Computed values

When a nanosheet of TiHfTaSe₆ (space group Cm) (2 ML) is calculated with r2SCAN+D3(BJ)+SOC, the density of states N(E) averaged over approximately E_F ± 0.2 eV is 0.402 states/eV per atom. We ran HSEsol on the (112̄0) CoPdNi₄ surface (space group P3m1) (5.1 Å thick film) (remark: doubtful: the run may have ended in a false, metastable or unconverged electronic or spin state) and found that its density of states N(E) averaged over approximately E_F ± 0.2 eV is 0.226 states/eV per atom, its spin polarization near the Fermi level is -3.66 % and its largest atomic spin magnetic moment is 2.271 μB. When the (112̄0) LaAu₂ZnGa₂ surface (space group P3̄m1) (8.8 Å thick film) is calculated with BLYP, the density of states N(E) averaged over approximately E_F ± 0.2 eV is 0.673 states/eV per atom. We ran PBEsol on CaCu₂Al₂ (space group P4/nmm) (remark: doubtful) and found that its density of states N(E) averaged over approximately E_F ± 0.2 eV is 0.443 states/eV per atom. When a (100) slab of Ti₂RuSi₂ (thickness ≈ 9 Å, indices referred to the ordered cell) is calculated with HISS, the density of states N(E) averaged over approximately E_F ± 0.2 eV is 0.350 states/eV per atom. We ran PBEsol on Ag2AsSe3 (space group Imm2) and found that its density of states N(E) averaged over approximately E_F ± 0.2 eV is 0.439 states/eV per atom. We ran MGGAC on Nb2VAu (space group P4/mmm) and found that its density of states N(E) averaged over approximately E_F ± 0.2 eV is 0.876 states/eV per atom and its average Fermi velocity is 3.897 10⁵ m/s. When MgLaZnIn₂ (space group I4̄m2) is calculated with r2SCAN+rVV10, the density of states N(E) averaged over approximately E_F ± 0.2 eV is 0.268 states/eV per atom. When the (100) surface of TiIr2Ga (space group I4/mmm) (4.1 Å film) is calculated with optPBE-vdW, the density of states N(E) averaged over approximately E_F ± 0.2 eV is 0.501 states/eV per atom. We ran HSE06 on Ti4CoZn3 (space group P4/mmm) and found that its density of states N(E) averaged over approximately E_F ± 0.2 eV is 0.445 states/eV per atom. We ran HSE06 on the (100) Mn₃Ga₂Al surface (space group Cmmm) (7.6 Å thick film) (remark: doubtful) and found that its density of states N(E) averaged over approximately E_F ± 0.2 eV is 0.306 states/eV per atom and its spin polarization near the Fermi level is -32.76 %. When the (001) Au₆Ag₂In surface (space group C2/m) (8.2 Å thick film) is calculated with LDA, the density of states N(E) averaged over approximately E_F ± 0.2 eV is 0.324 states/eV per atom. We ran r2SCAN on the (001) Fe₃Co₂Pt₄ surface (space group C2/m) (15.0 Å thick film) and found that its density of states N(E) averaged over approximately E_F ± 0.2 eV is 0.464 states/eV per atom, its spin polarization near the Fermi level is -39.22 % and its largest atomic spin magnetic moment is 3.333 μB. We ran r2SCAN on the (101) YMnGe surface (space group P4/nmm) (10.3 Å thick film) and found that its density of states N(E) averaged over approximately E_F ± 0.2 eV is 0.609 states/eV per atom, its spin polarization near the Fermi level is -29.41 % and its largest atomic spin magnetic moment is 3.995 μB. When a (100) slab of Y₂GaSi₂ (thickness: approx. 8 Å, indexing: ordered cell, substitution: Tb for outermost Y) is calculated with PBEsol, the density of states N(E) averaged over approximately E_F ± 0.2 eV is 1.976 states/eV per atom, the spin polarization near the Fermi level is -67.66 % and the largest atomic spin magnetic moment is 5.814 μB. We ran r2SCAN on the (101̄0) MgYNi₂Si₂ surface (space group P3̄m1) (10.5 Å thick film) and found that its density of states N(E) averaged over approximately E_F ± 0.2 eV is 0.626 states/eV per atom.